rhombohedral CrFrSe₂ [R3m], (112̄0) surface, film 7.7 angstroms in thickness by DFT-r2SCAN => average nearest-neighbour interatomic distance 2.695 angstrom, separation of the film's two opposite outermost atomic planes 8.722 angstrom, shortest interatomic distance d_min 2.376 angstrom
rhombohedral Co₄Pd [R3̄m], (112̄0) surface, film 8.9 angstroms in thickness by DFT-PBEsol => calculated E_g 0.00 eV
MgBeSi2As4 [I-4] by HSE03 => calculated E_g 1.63 eV
orthorhombic AuKSe [Cmcm], (010) surface, film 4.1 angstroms in thickness by WC => calculated E_g 2.28 eV
Sn4Hg2S3Te3 [Pm] by DFT-PBEsol => median energy of optical excitations 1.923 eV
L12 MnNi3 [Pm-3m], Ge substituting for Ni, 1 in 24 by DFT-PBEsol => D(E) averaged from about 0.4 eV below to about 0.4 eV above E_F 1.002 states/eV per atom, DOS spin polarization near E_F 21.88 %, max. atomic spin moment m_s 3.114 Bohr magnetons
orthorhombic Fe₄Pd₃Pt [Cmmm], neutral missing Pd atom (VPd) (site 1 of 3), 32-site supercell by DFT-r2SCAN => average nearest-neighbor outward relaxation at the defect site -0.041 angstrom, largest displacement of a host atom 0.057 angstrom
rhombohedral In₂SeTe [R3̄m], (112̄0) surface, film 4.2 angstroms in thickness by DFT-r2SCAN => D(E) averaged from about 0.2 eV below to about 0.2 eV above E_F 0.430 states/eV per atom
R-niobia, (010) surface, film 7.6 angstroms in thickness by DFT-PBEsol => surface energy 0.67 J/m2
orthorhombic IrNZr₃ [Cmcm], substitutional Nb on the Zr site (NbZr) (15-fold site), 1 in every 18 substituted by DFT-r2SCAN => D(E) averaged from about 0.4 eV below to about 0.4 eV above E_F 0.538 states/eV per atom
trigonal AuNiPdSn₂ [P3m1], (112̄0) surface, film 4.4 angstroms in thickness by DFT-PBEsol => surface energy 0.90 J/m2
tetragonal GeLa₂Ni₄Si₃ [P4̄m2], neutral missing Si atom (VSi) (4-fold site), 30-atom supercell, referenced to the pure elements by r2SCAN+rVV10 => energy of formation 2.09 eV